Computed values

Crystal & Case & Functional & Rise in potential energy 10.28 fs into the simulation [eV] & Rise in potential energy 22.83 fs into the simulation [eV] & Rise in potential energy 38.23 fs into the simulation [eV] & Rise in potential energy 55.83 fs into the simulation [eV] & Rise in potential energy 80.03 fs into the simulation [eV] \\
\hline
Si(111), with one H on each top Si atom, then modified (added HCl: 1.7 per nm²) & recoil ejection of Cl from the surface, kick along the outward normal to the Cl atom, which has 1 Cl-Si bond to the surface and lies 0.26 Å below the highest atom, 1.15 nm² cell at 0 K, one trajectory after a recoil of 4.911 eV & r2SCAN molecular dynamics & 0.94 & 2.12 & 3.10 & 3.77 & 4.11 \\